Simulation summary

Compound, Space group, System, Theory, Remark, Result
Al(C2H5)2Cl adsorbed on Al/Cu-terminated η2-CuAl(001) (axes b < c < a), -, -, optB88-vdW//rev-vdW-DF2, the same calculation in rev-vdW-DF2 missed its lab check on binding energies, adsorption free energy in the harmonic approximation at 200 °C and 10 Pa -0.47 eV; adsorption free energy in the harmonic approximation at 300 °C and 10 Pa -0.19 eV; adsorption free energy in the harmonic approximation at 400 °C and 10 Pa 0.08 eV
a-In–Ga–Zn–O with cation ratio In:Ga:Zn = 1:2:1, -, "O atom (bonded to 1 Ga and 2 Zn; 2.77 Å from the defect) at an O vacancy (charge 0; the missing O was bonded to 1 In, 1 Ga and 1 Zn; nearest metals Ga at 1.7 Å, Zn at 1.7 Å, In at 2.9 Å, Ga at 3.1 Å and Ga at 3.2 Å)", LAK on r2SCAN geometries, such values missed their lab check; a learned potential made the glass; includes a lasting rearrangement of the glass, NQCC C_Q for ¹⁷O 4.25 MHz
molybdenum monocarbide (MoC), "P-6m2, hexagonal", W at an interstitial site (W_i), PBEsol on r2SCAN geometries, not checked against measurements; it pushes an atom of Mo off its site, solution energy of W relative to bulk W 8.81 eV
a-As2Se3, -, "reaction Se-Se + HF → Se-F + H-Se of one molecule with one Se-Se bond, one bond chosen as typical (2.33 Å), attacked Se coordinated by 1 Se and 1 As, leaving Se by 1 Se and 1 As, angle to the bond 103°", rev-vdW-DF2 on r2SCAN+rVV10 geometries, "barely checked against measurements; a learned potential made the glass; probably about 0.2 eV too low, to judge by coupled cluster on molecules; the highest of 2 saddles", ΔE‡ (relative to the separated gas molecule and glass) 1.63 eV; energy barrier relative to the most stable pre-reaction complex at the bond 2.07 eV